Calculations on tetragonal lithium indium oxide (+2.4% biaxial strain parallel to (001), zero out-of-plane strain) with DFT-PBE yield an ε(0) of 37.0. Calculations on BeBrCl in Ima2 with PBE+D3(BJ) yield an ε(0) of 3.8. With DFT-PBE, we obtain for the gallium aluminum nitride Ga5AlN6 in P3m1, #156 an ε(0) of 10.5. With DFT-PBE, we obtain for rocksalt magnesium sulfide in Fm-3m, #225 an ε(0) of 16.3. In experiments on it, the static permittivity is 11 (rock salt). Calculations on α-calcium fluoride (ε_biax = -1.2% in the (001) plane) with DFT-PBEsol yield an ε(0) of 7.6. As measured, unstrained CaF2 (Fm-3m) has a static permittivity of 6.76 (at 100 kHz). With DFT-PBE, we obtain for the sodium magnesium arsenide NaMgAs in P4/nmm, #129 (ε_[001] = -1.5%, uniaxial) (remark: doubtful) an ε(0) of 18.8. Calculations on the rubidium potassium hydride RbKH2 in P4/mmm, #123 with DFT-PBE yield an ε(0) of 9.6. With DFT-PBEsol, we obtain for fluorite ceria (ε_biax = +0.5% in the (001) plane) (remark: doubtful: the differences between the cells may be largely numerical noise or rounding) an ε(0) of 29.1. In the lab, unstrained CeO2 (Fm-3m) shows a static permittivity of 26 (bulk).